InPt$_{2}$SbZr$_{2}$ [I$\bar{4}$2d], calculated at 600 K
functional: r2SCAN
frequency at which the normalised accumulated lattice thermal conductivity for 100 nm crystallites reaches 50%: 70 1/cm
frequency at which the normalised accumulated lattice thermal conductivity for 100 nm crystallites reaches 90%: 147 1/cm

In$_{2}$Si$_{2}$O$_{7}$ (indium pyrosilicate) [Fd$\bar{3}$m], calculated at 600 K
functional: r2SCAN
frequency at which the normalised accumulated lattice thermal conductivity for 100 nm crystallites reaches 50%: 241 1/cm
frequency at which the normalised accumulated lattice thermal conductivity for 100 nm crystallites reaches 90%: 614 1/cm

FLa$_{3}$O$_{8}$Si$_{2}$ [C2/c], calculated at 600 K
functional: r2SCAN
frequency at which the normalised accumulated lattice thermal conductivity for 100 nm crystallites reaches 50%: 58 1/cm
frequency at which the normalised accumulated lattice thermal conductivity for 100 nm crystallites reaches 90%: 496 1/cm

SiO2 [I-43m], at 300 K
functional: r2SCAN
frequency at which the normalised accumulated lattice thermal conductivity for 100 nm crystallites reaches 50%: 168 1/cm
frequency at which the normalised accumulated lattice thermal conductivity for 100 nm crystallites reaches 90%: 504 1/cm

CaSc$_{2}$Se$_{4}$ [P2/m], calculated at 300 K
functional: r2SCAN+rVV10
frequency at which the normalised accumulated lattice thermal conductivity for 100 nm crystallites reaches 50%: 83 1/cm
frequency at which the normalised accumulated lattice thermal conductivity for 100 nm crystallites reaches 90%: 176 1/cm

Bi3FeO7 [P21], at 300 K
functional: r2SCAN+U
frequency at which the normalised accumulated lattice thermal conductivity for 100 nm crystallites reaches 50%: 42 1/cm
frequency at which the normalised accumulated lattice thermal conductivity for 100 nm crystallites reaches 90%: 192 1/cm

Cr$_{2}$N$_{6}$Sr$_{5}$ [C2/c], calculated at 300 K
functional: r2SCAN
frequency at which the normalised accumulated lattice thermal conductivity for 100 nm crystallites reaches 50%: 71 1/cm
frequency at which the normalised accumulated lattice thermal conductivity for 100 nm crystallites reaches 90%: 202 1/cm

Ba$_{2}$Bi$_{2}$O$_{2}$Te$_{3}$ [C2/m], calculated at 600 K
functional: r2SCAN+rVV10
frequency at which the normalised accumulated lattice thermal conductivity for 100 nm crystallites reaches 50%: 40 1/cm
frequency at which the normalised accumulated lattice thermal conductivity for 100 nm crystallites reaches 90%: 275 1/cm

SrYAgTe2S [Cmcm], at 600 K
functional: r2SCAN+rVV10
frequency at which the normalised accumulated lattice thermal conductivity for 100 nm crystallites reaches 50%: 40 1/cm
frequency at which the normalised accumulated lattice thermal conductivity for 100 nm crystallites reaches 90%: 110 1/cm

Mg2Ga2S5 [P-3m1], at 300 K
functional: r2SCAN+rVV10
frequency at which the normalised accumulated lattice thermal conductivity for 100 nm crystallites reaches 50%: 94 1/cm
frequency at which the normalised accumulated lattice thermal conductivity for 100 nm crystallites reaches 90%: 174 1/cm

AsCdGeP [Cc], calculated at 600 K
functional: r2SCAN
frequency at which the normalised accumulated lattice thermal conductivity for 100 nm crystallites reaches 50%: 46 1/cm
frequency at which the normalised accumulated lattice thermal conductivity for 100 nm crystallites reaches 90%: 124 1/cm

Mg3Hf2ZrN6 [C2/m], at 600 K
functional: r2SCAN
frequency at which the normalised accumulated lattice thermal conductivity for 100 nm crystallites reaches 50%: 106 1/cm
frequency at which the normalised accumulated lattice thermal conductivity for 100 nm crystallites reaches 90%: 420 1/cm

As$_{4}$BaSr [Pm], calculated at 600 K
functional: r2SCAN+rVV10
frequency at which the normalised accumulated lattice thermal conductivity for 100 nm crystallites reaches 50%: 52 1/cm
frequency at which the normalised accumulated lattice thermal conductivity for 100 nm crystallites reaches 90%: 106 1/cm

AlMnNiTi [F$\bar{4}$3m], calculated at 600 K
functional: r2SCAN
frequency at which the normalised accumulated lattice thermal conductivity for 100 nm crystallites reaches 50%: 170 1/cm
frequency at which the normalised accumulated lattice thermal conductivity for 100 nm crystallites reaches 90%: 269 1/cm

BeS$_{2}$Zn [R3m], calculated at 600 K
functional: r2SCAN
frequency at which the normalised accumulated lattice thermal conductivity for 100 nm crystallites reaches 50%: 102 1/cm
frequency at which the normalised accumulated lattice thermal conductivity for 100 nm crystallites reaches 90%: 229 1/cm

Na$_{2}$O$_{6}$Pt$_{2}$Zn [C2/m], calculated at 600 K
functional: r2SCAN
frequency at which the normalised accumulated lattice thermal conductivity for 100 nm crystallites reaches 50%: 81 1/cm
frequency at which the normalised accumulated lattice thermal conductivity for 100 nm crystallites reaches 90%: 191 1/cm